DFT results

| crystal | system | theory | result |
|---|---|---|---|
| third transition state in the aqueous cleavage of the B-O bond of B(OH)2-OSi(OH)3 (a cluster model of borosilicate glass) by water | 6 further explicit waters, in pure water, associative path; at this point: H transfer | B3LYP-D4/C-PCM | B–O(leaving group) distance 1.564 Å; abs(ν_imag) 472 cm⁻¹ |
| third transition state in the aqueous cleavage of the B-O bond of B(OH)2-OSi(OH)3 (a cluster model of borosilicate glass) by OH⁻ | 6 further explicit waters, etchant at 1 mol/L, associative path; at this point: B-O breaks | B3LYP-D4/C-PCM | B–O(leaving group) distance 2.070 Å; abs(ν_imag) 228 cm⁻¹ |
| initial complex of TaH(CH₃O)₄ with BH₃ on the gas-phase ligand-exchange pathway to TaH₂(CH₃O)₃ + BH₂OCH₃ | singlet spin state | ωB97X-D3(BJ) | B-O internuclear distance for the bond formed in going from reactants to products 2.92 Å; Mayer bond order of the B–O bond formed in the reaction 0.00 |
| first intermediate in the aqueous cleavage of the B-O bond of B(OH)F-OSi(OH)3 (a cluster model of borosilicate glass) by water (helped by NH3) | 3 further explicit waters, etchant at 1 mol/L, associative path; at this point: adduct | B3LYP-D4/C-PCM | B–O(leaving group) distance 1.435 Å |
| second transition state in the aqueous cleavage of the B-O bond of B(OH)2-OSi(OH)3 (a cluster model of borosilicate glass) by F⁻ | no further explicit waters, etchant at 1 mol/L, associative path; at this point: B-O breaks | B3LYP-D4/C-PCM | B–O(leaving group) distance 2.506 Å; abs(ν_imag) 90 cm⁻¹ |